Calculated properties

Q: What does PET-OMAD-S (machine-learned potential) give for a neutral missing tungsten atom in WMo3N4 (space group P-3m1) (32 atoms per supercell, pure elements as reference)?
A: The formation enthalpy is -0.8 eV.

Task: estimate the AM05 result for neutral antisite titanium on the aluminum sublattice (next to 8 Al, 2 Ti and 2 W) in TiWAl6 (space group C2/m) (24 atoms per supercell, pure elements as reference) (remark: doubtful: it includes the strain energy of another functional's geometry).
Answer: formation enthalpy 0.0 eV

Task: estimate the MACE-MPA-0 (machine-learned potential) result for a neutral Ni vacancy (site 2 of 2) in CoNi3Si8 (space group Cmmm) (24-atom cell, from the pure elements).
Answer: formation enthalpy 2.5 eV

Q: What does DFT-PBEsol give for a neutral O interstitial in calcite-type FeBO3 (space group R-3c) (40-atom cell, from the pure elements)?
A: The formation enthalpy is 2.7 eV.

Task: estimate the DFT-PBEsol result for a neutral missing titanium atom in TaTiCN (space group P4/mmm) (32 atoms per supercell, pure elements as reference) (remark: doubtful: it includes the strain energy of another functional's geometry).
Answer: formation enthalpy 4.8 eV

Q: What does PET-OMat-S (machine-learned potential) give for a neutral missing cesium atom in CsCl-type CsH (space group Pm-3m) (supercell of 32 atoms, under hydrogen-rich conditions)?
A: The formation enthalpy is 0.8 eV.

Q: What does DFT-PBEsol give for neutral interstitial zirconium in ZrTiSi2 (space group Pmn2_1) (32 atoms per supercell, pure elements as reference)?
A: The formation enthalpy is 4.4 eV.

Q: What does PBEsol+D3 give for neutral antisite gallium on the aluminum sublattice in Ga2AlSb3 (space group Cm) (30 atoms per supercell, pure elements as reference) (remark: doubtful: it includes the strain energy of another functional's geometry)?
A: The formation enthalpy is 0.0 eV.

Q: What does MACE-MPA-0 (machine-learned potential) give for a neutral missing europium atom in rock-salt EuO (supercell of 32 atoms, under oxygen-rich conditions)?
A: The formation enthalpy is -4.0 eV.

Task: estimate the DFT-PBEsol result for a neutral Si vacancy (site 3 of 5) in GeSi5N8 (space group Pm) (28-atom cell, from the pure elements).
Answer: formation enthalpy 11.8 eV

Task: estimate the DFT-PBEsol result for neutral antisite indium on the gallium sublattice in In2GaAlN4 (space group Pm) (32 atoms per supercell, pure elements as reference) (remark: doubtful: it includes the strain energy of another functional's geometry).
Answer: formation enthalpy 1.3 eV

Task: estimate the PET-OMAD-S (machine-learned potential) result for a neutral missing arsenic atom (site 2 of 2) in In4PAs3 (space group I-42m) (32 atoms per supercell, pure elements as reference).
Answer: formation enthalpy 2.3 eV

Q: What does DFT (LDA) give for a neutral missing copper atom (site 4 of 4) in AgCu7O4 (space group C2/m) (36 atoms per supercell, pure elements as reference) (remark: doubtful: it includes the strain energy of another functional's geometry)?
A: The formation enthalpy is 1.1 eV.

Task: estimate the DFT-r2SCAN result for a neutral missing zinc atom in Zn4TeSe3 (space group P-43m) (32 atoms per supercell, pure elements as reference).
Answer: formation enthalpy 3.2 eV

Q: What does SevenNet-0 (machine-learned potential) give for neutral antisite phosphorus on the arsenic sublattice in In3P2As (space group I-4m2) (30 atoms per supercell, pure elements as reference)?
A: The formation enthalpy is 0.0 eV.

Task: estimate the optB88-vdW result for a neutral missing boron atom (site 2 of 3) in FeAl2B6 (space group C2/m) (27 atoms per supercell, pure elements as reference) (remark: doubtful: it includes the strain energy of another functional's geometry).
Answer: formation enthalpy 1.7 eV

Q: What does PET-OMAD-S (machine-learned potential) give for a neutral missing tin atom in Au5CuSn6 (space group R-3) (24 atoms per supercell, pure elements as reference)?
A: The formation enthalpy is 1.4 eV.

Task: estimate the PET-OMat-S (machine-learned potential) result for a neutral missing cadmium atom in NaCdSb (space group Pnma) (24 atoms per supercell, pure elements as reference).
Answer: formation enthalpy 1.0 eV

Task: estimate the PBE+D4 result for a neutral O vacancy (3-fold site) in Al2InGaO6 (space group R3) (40-atom cell, from the pure elements) (remark: doubtful: it includes the strain energy of another functional's geometry).
Answer: formation enthalpy 5.7 eV

Q: What does DFT-r2SCAN give for neutral antisite phosphorus on the nitrogen sublattice (site 1 of 3) in TaNb3PN3 (space group Pm) (32 atoms per supercell, pure elements as reference)?
A: The formation enthalpy is 1.2 eV.

Q: What does DFT-PBEsol give for a neutral missing silicon atom (site 3 of 6) in Ge2Si3 (space group Cm) (supercell of 30 atoms, under silicon-rich conditions)?
A: The formation enthalpy is 3.3 eV.

Task: estimate the PET-OMAD-S (machine-learned potential) result for neutral antisite germanium on the selenium sublattice in Ge3SSeTe (space group Cm) (24 atoms per supercell, pure elements as reference).
Answer: formation enthalpy 1.3 eV

Q: What does SevenNet-0 (machine-learned potential) give for a neutral Na-on-Lu antisite in Na3CaLuSe4 (space group P-43m) (36-atom cell, from the pure elements)?
A: The formation enthalpy is 2.7 eV.

Task: estimate the DFT (LDA) result for a neutral missing silicon atom (site 2 of 2) in Pd6Si2Ge (space group P3) (27 atoms per supercell, pure elements as reference) (remark: doubtful: it includes the strain energy of another functional's geometry).
Answer: formation enthalpy 3.2 eV

Q: What does DFT-PBEsol give for neutral antisite sulfur on the antimony sublattice in MnSbS3 (space group R-3) (30 atoms per supercell, pure elements as reference) (remark: doubtful: it includes the strain energy of another functional's geometry)?
A: The formation enthalpy is 1.2 eV.

Q: What does DFT (LDA) give for a neutral S vacancy in MgSO4 (space group Cmcm) (36-atom cell, from the pure elements) (remark: doubtful: it includes the strain energy of another functional's geometry)?
A: The formation enthalpy is 9.5 eV.

Task: estimate the DFT-r2SCAN result for a neutral lithium interstitial defect in SnPtSSe3 (space group P3m1) (24 atoms per supercell, pure elements as reference) (remark: doubtful: it includes the strain energy of another functional's geometry).
Answer: formation enthalpy -1.2 eV

Task: estimate the DFT-PBEsol result for a neutral missing oxygen atom (site 6 of 6) in Mg2SiGeO6 (space group Cm) (30 atoms per supercell, pure elements as reference).
Answer: formation enthalpy 5.8 eV

Q: What does DFT-PBEsol give for a neutral missing yttrium atom in Mg2Y Laves phase (supercell of 36 atoms, under yttrium-rich conditions)?
A: The formation enthalpy is 1.8 eV.

Q: What does DFT-PBEsol give for a neutral missing tellurium atom (next to 3 Ti) in a sheet of TiZrPTe2 (35 atoms per supercell, pure elements as reference)?
A: The formation enthalpy is 1.8 eV.

Q: What does PBE+D3(BJ) give for a neutral missing sulfur atom in WMoS2Se2 (space group P-6m2) (24 atoms per supercell, pure elements as reference)?
A: The formation enthalpy is 3.7 eV.

Task: estimate the DFT-PBEsol result for neutral interstitial aluminum in In2AlN3 (space group Cmc2_1) (36 atoms per supercell, pure elements as reference).
Answer: formation enthalpy 4.4 eV